Q: What does PBEsol give for Cu2SSe (space group P3m1) (-2.25% biaxial strain in the (0001) plane)?
A: The electronic density of states near the Fermi level (within about 0.4 eV) is 0.326 states/eV per atom, the E_strain is 9.450 meV per atom and the average in-plane normal stress (+ tensile, − compressive) is -3.682 GPa.

Task: estimate the PBEsol result for tetragonal KFe2As2 (space group I4/mmm, tetragonal) ([100] axis strained uniaxially by +1%).
Answer: electronic density of states near the Fermi level (within about 0.2 eV) 0.858 states/eV per atom, spin polarisation near the Fermi level -65.41 %, maximum spin magnetic moment on a single atom 0.788 μB, E_strain 0.280 meV per atom and uniaxial tensile stress (negative in compression) 0.484 GPa

Q: What does EAM (force field) give for orthorhombic TaMo (space group Cmmm, orthorhombic) (ε_biax = +0.75% in the (100) plane)?
A: The E_strain is 1.906 meV per atom and the average in-plane normal stress (+ tensile, − compressive) is 2.446 GPa.

Task: estimate the PBE0@PBE result for trigonal Cd2SSe (space group P3m1, trigonal).
Answer: theoretical electronic band gap 2.1 eV

Task: estimate the optB86b-vdW result for 3C-AlN.
Answer: polycrystalline shear modulus in the Voigt-Reuss-Hill approximation 121.6 GPa, Young's modulus E in the Hill approximation 303.0 GPa, c11 287.1 GPa, c12 154.4 GPa and c44 182.3 GPa
Measurements on AlN (P63mc) find a shear modulus of 131 GPa and a Young's modulus of 308 GPa (ceramic, 298 K, dense).

Q: What does r2SCAN give for W3Ti4MoSi8 (space group Pm)?
A: The unit-cell edge length a is 6.045 Å, the length of lattice vector b is 3.923 Å, the lattice constant c is 9.677 Å, the ρ is 7.695 g cm⁻³, the nearest-neighbor distance averaged over all atoms is 2.494 Å and the lattice angle β of the conventional cell is 90.09 °.

Q: What does HSE06@PBE give for trigonal Cd2Zn2S3Se (space group P3m1, trigonal) (ε_biax = +3% in the (0001) plane)?
A: The theoretical lowest direct bandgap is 1.808 eV.

Task: estimate the PBE+D3(BJ) result for trigonal VW2PtS8 (space group P3m1, trigonal) (at 1 gigapascals).
Answer: unit-cell edge length a 3.176 Å, lattice constant c 23.30 Å, ρ 7.101 g cm⁻³, nearest-neighbor distance averaged over all atoms 2.390 Å and average Pt-site bond length (6 nearest neighbors) 2.425 Å